LDA gives the (001) surface of ReSTe [F-43m] (10.0 Å film) a work function of 4.74 eV. revPBE+D3(BJ) predicts that a neutral Cd antisite on the Te site in CdTe (cadmium(II) telluride) [P3m1] (36-atom supercell) (remark: doubtful) has a net spin moment of the cell of 0.000 μB. When InP (cubic, F-43m) is measured, the electron affinity is 4.4 eV. HSE06@PBE predicts that the (11-20) facet of wurtzite indium monophosphide (4.1 Å thick film) has an electron affinity of 3.32 eV. LDA gives the (0 1 0) facet of TaWMo2 [Cmm2] (9.1 Å thick film) a work function of 4.49 eV. GGA-PBE gives a slab cut parallel to the (001) plane of MnB (manganese monoboride) (about 8 Å thick, with chromium in place of the outermost manganese) a work function of 4.49 eV. GGA-PBE gives the (1 0 0) facet of TaWSi4 [C2/m] (8.0 Å thick film) a mean distance to the nearest neighbour of 2.580 Å, a distance between the film's outermost nuclei of 6.446 Å and a shortest distance between two atoms of 2.556 Å. GGA-PBEsol gives a neutral B interstitial in Ag2CuAl9 [P4/mmm] (supercell size: 24 atoms, reference: pure elements) a formation energy of 0.71 eV. LDA predicts that the (0001) facet of hexagonal diamond elemental tin [P6_3/mmc] (H-passivated thin film, t = 3.8 Å) has a surface energy relative to the bulk and H2 molecules of 0.319 J/m². GGA-PBE predicts that a (0001) film of Ba3GaN3 (about 8 Å thick (on the ordered crystal's own axes), with In for the outermost Ga) has an electron affinity of 2.41 eV. r²SCAN predicts that a 2D form of Mo3Se5Te [Cm] (1-layer slab) (remark: doubtful: it includes the strain energy of another functional's geometry) has a formation energy of -0.65 eV per atom. LDA gives ordered Zr0.5Ti0.5Si2 [Amm2] a density of states within about 0.4 eV of the Fermi level of 0.296 states/eV per atom. r²SCAN gives a neutral As antisite on the Ga site in In2GaAs3 [I-4m2] (supercell size: 30 atoms, reference: pure elements) (remark: doubtful: it includes the strain energy of another functional's geometry) a formation energy of 2.08 eV. WC predicts that the (1 0 0) facet of BaMgSi [P4/nmm] (4.6 Å thick film) has an electron affinity of 1.58 eV. GGA-PBE gives a Nb substitutional on Zr (site 1 of 2) in ordered Hf0.25Zr0.75O2 [Amm2] (substituted fraction x = 1/6) a net spin moment of the cell of 1 μB and a largest spin moment on one atom of 0.732 μB. When GaN (P63mc) is measured, the ionisation energy is 7.5 eV (p-type; sum of electron affinity and band gap). PBE+D4 predicts that the (10-10) facet of GaN (gallium mononitride) (5.6 Å thick film) has an ionization potential of 5.68 eV. SevenNet-l3i5 (machine-learned potential) gives the (1 1 0) facet of PtNiSi2 [P4mm] (6.9 Å thick film) a surface energy of 0.83 J/m².